compound & symmetry & case & theory & remark & result \\
\hline
orthorhombic Y$_{4}$ZnSi$_{3}$ & Pmm2 & point defect N$_\text{i}$ & DFT (r2SCAN) & in a cell of 16 atoms & E$_{bind}$ (single N interstitial) 1.59 eV; ΔV on adding one N atom 7.7 Å^3 \\
orthorhombic Sr$_{3}$Ni$_{2}$Ga$_{3}$ & Cmcm & - & DFT (r2SCAN) & - & specific surface energy of the easiest face in its most favourable termination 0.44 J/m² \\